compound & functional & remark & result \\
\hline
TiP$_{2}$S$_{6}$ (100) (Fdd2) with a HfMo$_{2}$ (100) (Fd$\bar{3}$m) overlayer & r2SCAN+rVV10 & this method failed a lab check: work of separation & work of separation 3.96 J/m² \\
Ta(110) on WSi2(001) (molybdenum disilicide structure) & r2SCAN+rVV10 & this method failed its lab check & work of separation 4.66 J/m²; work of adhesion (at most twice the metal's surface energy) 4.66 J/m²; contact angle 51 degrees \\
Mo(110) on Zr-ended ZrB2(0001) (aluminium diboride structure) & r2SCAN+rVV10 & - & work of separation 4.67 J/m²; work of adhesion (at most twice the metal's surface energy) 4.67 J/m²; contact angle 67 degrees; spacing 2.57 Å \\
P-3m1 HfS2(0001) on R-3m CdCN2(11-20) & r2SCAN+rVV10 & - & work of separation 0.35 J/m²; shortest distance across 2.79 Å; interface dipole 0.27 eV \\
Sr$_{2}$Ge (001) (Pnma) with a Ba$_{2}$Nb$_{5}$O$_{9}$ (001) (P4/mmm) overlayer & r2SCAN+rVV10 & this method failed a lab check: work of separation & work of separation 1.96 J/m² \\
BaNiF$_{6}$ (11$\bar{2}$0) (R$\bar{3}$m) with a Ta$_{2}$Se (001) (P4/nmm) overlayer & r2SCAN+rVV10 & this method failed a lab check: work of separation & work of separation 1.07 J/m² \\
Pb$_{2}$OClF (010) (Cmme) with a ZrSi (010) (Cmcm) overlayer & r2SCAN+rVV10 & this method failed a lab check: work of separation & work of separation 0.38 J/m² \\
MoS$_{2}$ (0001) (R3m) with a HfS$_{2}$ (0001) (P$\bar{3}$m1) overlayer & r2SCAN+rVV10 & - & work of separation 0.28 J/m²; shortest distance across 3.44 Å; interface dipole 0.01 eV \\